Crystal; Space group; System; Theory; Remark; E − E_rutile [meV atom⁻¹]
tetragonal PbO2 (plumbic oxide); I4_1/amd, no. 141; -; r²SCAN+D3(BJ); doubtful: it includes the strain energy of another functional's geometry; 89.49
tetragonal BiO2 (dibismuth tetroxide); I4_1/amd, no. 141; -; rSCAN; doubtful: it includes the strain energy of another functional's geometry; 29.77
cubic CaH2 (calcium dihydride); Fm-3m, no. 225; relaxed from the Pbcn phase; PBEsol; -; -111.9